Simulation summary

- amorphous Ga-Zn oxide (Ga:Zn = 1:2), O atom (bonded to 3 Ga; 2.98 Å from the defect) at an O vacancy (charge +2; the missing O was bonded to 1 Ga and 3 Zn; nearest metals Zn at 2.3 Å, Zn at 2.4 Å, Zn at 2.7 Å, Ga at 3.0 Å and Ga at 3.5 Å): DFT-r2SCAN (remark: such values missed their lab check; a learned potential made the glass) ¹⁷O QCC (C_Q) 5.11 MHz, asymmetry parameter η of the electric field gradient tensor 0.35
- a-In–Ga–Zn–O with cation ratio In:Ga:Zn = 2:1:1, O atom (bonded to 2 Ga and 2 Zn; 3.57 Å from the defect) at an O vacancy (charge +2; the missing O was bonded to 2 Ga and 1 Zn; nearest metals Ga at 1.8 Å, Zn at 1.9 Å, Ga at 2.7 Å, Ga at 2.7 Å and Ga at 3.4 Å): LAK on r²SCAN geometries (remark: such values missed their lab check; a learned potential made the glass; the sign means little, as η is near 1) ¹⁷O QCC (C_Q) 2.14 MHz
- a-GaZnO (Ga:Zn = 2:1), O atom (bonded to 2 Ga and 2 Zn; 3.40 Å from the defect) at interstitial H (charge +1; as a hydroxyl; nearest metals Zn at 2.4 Å, Ga at 2.4 Å, Ga at 2.5 Å, Zn at 2.6 Å and Ga at 2.7 Å): HSE06 on r²SCAN geometries (remark: such values missed their lab check; a learned potential made the glass) ¹⁷O QCC (C_Q) -2.71 MHz
- a-InGaO (In:Ga = 1:2), O atom (bonded to 1 In and 2 Ga; 2.80 Å from the defect) at an O vacancy (charge 0; the missing O was bonded to 3 Ga; nearest metals Ga at 1.6 Å, Ga at 2.0 Å, Ga at 2.1 Å, In at 3.3 Å and Ga at 3.4 Å): LAK on r²SCAN geometries (remark: such values missed their lab check; a learned potential made the glass; includes a lasting rearrangement of the glass) ¹⁷O QCC (C_Q) 4.43 MHz
- a-In–Ga–Zn–O with cation ratio In:Ga:Zn = 1:1:4, O atom (bonded to 1 In and 3 Zn at 1.97 to 2.14 Å), defect-free, quenched sample 6: HSE06 on r²SCAN geometries (remark: such values missed their lab check; a learned potential made the glass) ¹⁷O QCC (C_Q) -2.20 MHz
- amorphous In-Ga-Zn oxide (In:Ga:Zn = 2:3:1), O atom (bonded to 2 In, 1 Ga and 1 Zn; 3.32 Å from the defect) at an O vacancy (charge +2; the missing O was bonded to 1 In, 2 Ga and 1 Zn; nearest metals In at 2.0 Å, Ga at 2.0 Å, Zn at 2.2 Å, Ga at 2.4 Å and Ga at 3.4 Å): LAK on r²SCAN geometries (remark: such values missed their lab check; a learned potential made the glass; includes a lasting rearrangement of the glass; the sign means little, as η is near 1) ¹⁷O QCC (C_Q) -1.91 MHz
- a-InGaO (In:Ga = 1:1), O atom (bonded to 1 In and 2 Ga at 1.88 to 2.27 Å), defect-free, quenched sample 7: DFT-r2SCAN (remark: such values missed their lab check; a learned potential made the glass) ¹⁷O QCC (C_Q) 6.70 MHz, asymmetry parameter η of the electric field gradient tensor 0.09
- a-In–Ga–Zn–O with cation ratio In:Ga:Zn = 1:4:1, O atom (bonded to 1 In and 3 Ga; 3.75 Å from the defect) at interstitial H (charge -1; as a hydroxyl; nearest metals Ga at 2.4 Å, Ga at 2.7 Å, In at 2.8 Å, In at 3.0 Å and Ga at 3.1 Å): LAK on r²SCAN geometries (remark: such values missed their lab check; a learned potential made the glass; metals trap two of the electrons, and in HSE06 such forms are almost never as stable as charge +1) ¹⁷O QCC (C_Q) 3.38 MHz
- a-In–Ga–Zn–O with cation ratio In:Ga:Zn = 1:3:6, O atom (bonded to 1 In and 3 Zn; 2.86 Å from the defect) at an O vacancy holding two H (charge +2; as one H on metal and a hydroxyl; the missing O was bonded to 4 Zn; nearest metals Zn at 1.8 Å, Zn at 2.1 Å, Zn at 2.7 Å, Zn at 2.9 Å and Ga at 3.5 Å): HSE06 on r²SCAN geometries (remark: such values missed their lab check; a learned potential made the glass; the sign means little, as η is near 1) ¹⁷O QCC (C_Q) -1.96 MHz
- a-In–Ga–Zn–O with cation ratio In:Ga:Zn = 10:1:1, O atom (bonded to 2 In and 1 Ga at 1.85 to 2.13 Å), defect-free, quenched sample 6: HSE06 on r²SCAN geometries (remark: such values missed their lab check; a learned potential made the glass) ¹⁷O QCC (C_Q) 5.09 MHz
- a-In–Ga–Zn–O with cation ratio In:Ga:Zn = 3:1:2, O atom (bonded to 4 In; 2.61 Å from the defect) at an O vacancy with one H 2.3 Å away (charge -1; as H on metal; the missing O was bonded to 3 In and 1 Ga; the metals nearest to the vacant site are Ga at 1.8 Å, In at 2.1 Å, In at 2.3 Å, In at 2.7 Å and Zn at 3.0 Å): DFT-r2SCAN (remark: such values missed their lab check; a learned potential made the glass; the structure isn't a minimum in HSE06; it may ionize in a larger cell; metals trap two of the electrons, and in HSE06 such forms are almost never as stable as charge +1) ¹⁷O QCC (C_Q) 1.37 MHz, asymmetry parameter η of the electric field gradient tensor 0.26
- a-InZnO (In:Zn = 1:1), O atom (bonded to 1 In and 3 Zn at 1.96 to 2.11 Å), defect-free, quenched sample 6: DFT-r2SCAN (remark: such values missed their lab check; a learned potential made the glass) ¹⁷O QCC (C_Q) 1.87 MHz, asymmetry parameter η of the electric field gradient tensor 0.22
- a-InZnO (In:Zn = 2:1), O atom (bonded to 2 In and 1 Zn at 1.97 to 2.04 Å), defect-free, quenched sample 3: DFT-r2SCAN (remark: such values missed their lab check; a learned potential made the glass) ¹⁷O QCC (C_Q) -2.56 MHz, asymmetry parameter η of the electric field gradient tensor 0.61
- amorphous In-Ga-Zn oxide (In:Ga:Zn = 5:1:3), O atom (bonded to 2 In and 2 Zn at 2.01 to 2.18 Å), defect-free, quenched sample 5: DFT-r2SCAN (remark: such values missed their lab check; a learned potential made the glass) ¹⁷O QCC (C_Q) 1.86 MHz, asymmetry parameter η of the electric field gradient tensor 0.48
- a-In–Ga–Zn–O with cation ratio In:Ga:Zn = 3:1:1, O atom (bonded to 3 In and 1 Ga at 1.88 to 2.29 Å), defect-free, quenched sample 6: DFT-r2SCAN (remark: such values missed their lab check; a learned potential made the glass) ¹⁷O QCC (C_Q) -2.47 MHz, asymmetry parameter η of the electric field gradient tensor 0.07
- a-In–Ga–Zn–O with cation ratio In:Ga:Zn = 3:2:1, O atom (bonded to 1 In, 1 Ga and 2 Zn; 3.64 Å from the defect) at interstitial H (charge -1; as a hydroxyl; nearest metals Zn at 2.2 Å, Zn at 2.4 Å, Zn at 2.5 Å, In at 3.0 Å and In at 3.1 Å): DFT-r2SCAN (remark: such values missed their lab check; a learned potential made the glass; the structure isn't a minimum in HSE06; it may ionize in a larger cell; metals trap two of the electrons, and in HSE06 such forms are almost never as stable as charge +1) ¹⁷O QCC (C_Q) -2.50 MHz, asymmetry parameter η of the electric field gradient tensor 0.40
- a-InZnO (In:Zn = 1:3), O atom (bonded to 2 In and 2 Zn; 2.77 Å from the defect) at an O vacancy (charge +2; the missing O was bonded to 1 In and 4 Zn; nearest metals Zn at 2.0 Å, Zn at 2.1 Å, Zn at 2.3 Å, In at 2.4 Å and Zn at 3.0 Å): DFT-r2SCAN (remark: such values missed their lab check; a learned potential made the glass; includes a lasting rearrangement of the glass) ¹⁷O QCC (C_Q) 2.80 MHz, asymmetry parameter η of the electric field gradient tensor 0.53
- a-InGaZnO4 model prepared by cooling at 3 K/ps, O atom (bonded to 2 In and 2 Ga at 1.92 to 2.37 Å), defect-free, quenched sample 6: HSE06 on r²SCAN geometries (remark: such values missed their lab check; a learned potential made the glass) ¹⁷O QCC (C_Q) -2.24 MHz
- amorphous In2O3, O atom (bonded to 4 In; 2.84 Å from the defect) at two interstitial H from a split H2 (charge 0; as one H on metal and a hydroxyl; the metals nearest to either H are In at 1.7 Å, In at 2.7 Å, In at 2.8 Å, In at 2.9 Å and In at 3.2 Å): HSE06 on r²SCAN geometries (remark: such values missed their lab check; a learned potential made the glass; includes a lasting rearrangement of the glass) ¹⁷O QCC (C_Q) -3.78 MHz
- a-In–Ga–Zn–O with cation ratio In:Ga:Zn = 1:1:2, O atom (bonded to 2 In and 1 Ga; to 1 In, 1 Ga and 1 Zn without the defect; 3.98 Å from the defect) at an O vacancy (charge +2; the missing O was bonded to 2 In and 2 Zn; nearest metals Zn at 2.3 Å, In at 2.3 Å, In at 2.4 Å, Zn at 2.9 Å and Zn at 3.2 Å): DFT-r2SCAN (remark: such values missed their lab check; a learned potential made the glass; includes a lasting rearrangement of the glass; the sign means little, as η is near 1) ¹⁷O QCC (C_Q) -4.28 MHz, asymmetry parameter η of the electric field gradient tensor 0.93
- amorphous In-Ga oxide (In:Ga = 2:1), O atom (bonded to 2 In and 1 Ga at 1.83 to 2.12 Å), defect-free, quenched sample 6: DFT-r2SCAN (remark: such values missed their lab check; a learned potential made the glass) ¹⁷O QCC (C_Q) 5.29 MHz, asymmetry parameter η of the electric field gradient tensor 0.29
- amorphous In-Ga oxide (In:Ga = 1:5), O atom (bonded to 3 Ga; 2.98 Å from the defect) at an O vacancy holding one H (charge +1; as H on metal; the missing O was bonded to 3 Ga; nearest metals Ga at 2.0 Å, Ga at 2.1 Å, Ga at 2.2 Å, In at 3.5 Å and In at 3.7 Å): HSE06 on r²SCAN geometries (remark: such values missed their lab check; a learned potential made the glass) ¹⁷O QCC (C_Q) 6.55 MHz
- a-GaZnO (Ga:Zn = 1:1), O atom (bonded to 2 Ga and 1 Zn; 2.68 Å from the defect) at an O vacancy holding one H (charge +1; as H on metal; the missing O was bonded to 2 Ga and 2 Zn; nearest metals Ga at 1.8 Å, Ga at 2.1 Å, Zn at 2.4 Å, Zn at 2.4 Å and Zn at 3.5 Å): HSE06 on r²SCAN geometries (remark: such values missed their lab check; a learned potential made the glass) ¹⁷O QCC (C_Q) 5.22 MHz
- a-InZnO (In:Zn = 5:1), O atom (bonded to 3 In; 3.32 Å from the defect) at an O vacancy holding two H (charge +2; as one H on metal and a hydroxyl; the missing O was bonded to 2 In and 1 Zn; nearest metals Zn at 1.8 Å, In at 2.2 Å, In at 2.5 Å, In at 3.4 Å and In at 3.4 Å): HSE06 on r²SCAN geometries (remark: such values missed their lab check; a learned potential made the glass; the sign means little, as η is near 1) ¹⁷O QCC (C_Q) -4.30 MHz
- amorphous Ga-Zn oxide (Ga:Zn = 1:5), O atom (bonded to 2 Ga and 2 Zn; to 2 Ga and 1 Zn without the defect; 3.11 Å from the defect) at interstitial H (charge +1; as a hydroxyl; nearest metals Zn at 2.5 Å, Zn at 2.5 Å, Ga at 2.7 Å, Zn at 2.9 Å and Zn at 3.3 Å): DFT-r2SCAN (remark: such values missed their lab check; a learned potential made the glass) ¹⁷O QCC (C_Q) -3.64 MHz, asymmetry parameter η of the electric field gradient tensor 0.79
- a-In–Ga–Zn–O with cation ratio In:Ga:Zn = 1:2:1, O atom (bonded to 2 In, 1 Ga and 1 Zn; 3.38 Å from the defect) at interstitial H (charge +1; as a hydroxyl; nearest metals In at 2.6 Å, Zn at 2.7 Å, In at 2.8 Å, Zn at 2.9 Å and In at 3.0 Å): HSE06 on r²SCAN geometries (remark: such values missed their lab check; a learned potential made the glass) ¹⁷O QCC (C_Q) 2.61 MHz
- am-Ga2O3, O atom (bonded to 3 Ga at 1.81 to 1.97 Å) (the higher in coupling of 2 such), defect-free, quenched sample 7: HSE06 on r²SCAN geometries (remark: such values missed their lab check; a learned potential made the glass) ¹⁷O QCC (C_Q) 4.77 MHz
- a-InGaO (In:Ga = 3:1), O atom (bonded to 2 In and 2 Ga at 1.87 to 2.35 Å), defect-free, quenched sample 6: HSE06 on r²SCAN geometries (remark: such values missed their lab check; a learned potential made the glass) ¹⁷O QCC (C_Q) 3.34 MHz
- a-In–Ga–Zn–O with cation ratio In:Ga:Zn = 2:1:3, O atom (bonded to 1 In and 3 Zn; 3.95 Å from the defect) at an O vacancy holding two H (charge 0; as two H on metals; the missing O was bonded to 3 In and 1 Zn; nearest metals In at 2.0 Å, Zn at 2.3 Å, In at 2.5 Å, In at 2.5 Å and Zn at 2.6 Å): HSE06 on r²SCAN geometries (remark: such values missed their lab check; a learned potential made the glass) ¹⁷O QCC (C_Q) -3.01 MHz
- a-In–Ga–Zn–O with cation ratio In:Ga:Zn = 4:1:1, O atom (bonded to 1 In, 1 Ga and 1 Zn at 1.83 to 2.12 Å), defect-free, quenched sample 7: DFT-r2SCAN (remark: such values missed their lab check; a learned potential made the glass) ¹⁷O QCC (C_Q) 2.97 MHz, asymmetry parameter η of the electric field gradient tensor 0.83
- amorphous In-Zn oxide (In:Zn = 1:5), O atom (bonded to 1 In and 3 Zn; to 1 In and 4 Zn without the defect; 2.29 Å from the defect) at an O vacancy (charge +2; the missing O was bonded to 4 Zn; nearest metals Zn at 1.9 Å, Zn at 1.9 Å, Zn at 2.1 Å, Zn at 2.3 Å and Zn at 3.4 Å): DFT-r2SCAN (remark: such values missed their lab check; a learned potential made the glass; includes a lasting rearrangement of the glass; the sign means little, as η is near 1) ¹⁷O QCC (C_Q) -2.86 MHz, asymmetry parameter η of the electric field gradient tensor 0.92